DFT results

| Crystal | Symmetry | Case | Theory | Result |
|---|---|---|---|---|
| SnAl$_4$Pt$_3$La$_2$ | P$\bar{4}$m2 | - | r2SCAN | lattice constant a 4.381 Å; lattice constant c 10.63 Å |
| molybdenum mononitride (MoN) | P3m1 | - | r2SCAN | lattice constant a 2.863 Å; lattice constant c 2.839 Å |
| AlGaInN$_3$ | P6$_3$mc | In-site Pb (Pb$_{In}$), 1 in 8 | r2SCAN | lattice constant a 3.269 Å; lattice constant c 16.22 Å; mean distance from the doped site to its 4 nearest neighbours 2.216 Å; change in volume per atom 0.943 % |
| Ni$_3$Pd$_2$Co$_3$ | P3m1 | Ni-site Fe (Fe$_{Ni}$) (site 2 of 3), 8.33% Fe | PBEsol | lattice constant a 2.567 Å; lattice constant c 16.35 Å; mean distance from the doped site to its 12 nearest neighbours 2.547 Å; change in volume per atom 0.167 % |
| Au$_3$ScO$_6$ | P$\bar{1}$ | - | r2SCAN | lattice constant a 4.366 Å; lattice constant b 5.727 Å; lattice constant c 5.833 Å |
| Ag$_2$Pt$_7$La$_3$ | C2/m | - | r2SCAN | lattice constant a 9.569 Å; lattice constant b 5.525 Å; lattice constant c 9.506 Å |
| TcNa$_4$O$_5$ | I4 | - | r2SCAN | lattice constant a 7.079 Å; lattice constant c 4.989 Å |
| K2SCl6 | C2/m | - | r2SCAN | lattice constant a 11.91 Å; lattice constant b 6.876 Å; lattice constant c 6.876 Å; density 2.333 g/cm³; mean distance to the nearest neighbour 2.568 Å; β of the conventional cell 125.3 ° |
| chalcopyrite CuBSe2 | I-42d | Zr substituting for Cu, 1 in 8 | r2SCAN | lattice constant a 5.360 Å; lattice constant c 9.689 Å; mean distance from the doped site to its 4 nearest neighbours 2.548 Å; change in volume per atom 2.949 % |
| SrZrTeO6 | P312 | - | r2SCAN | lattice constant a 5.416 Å; lattice constant c 5.275 Å |
| PtN$_2$O$_2$ | R$\bar{3}$m | Pt-site Co (Co$_{Pt}$), 1 in 7 | r²SCAN+rVV10 | lattice constant a 3.121 Å; lattice constant c 23.73 Å; mean distance from the doped site to its 6 nearest neighbours 2.014 Å; change in volume per atom -0.309 % |
| ZnIrY | Cmcm | - | r2SCAN | lattice constant a 4.126 Å; lattice constant b 9.894 Å; lattice constant c 5.540 Å |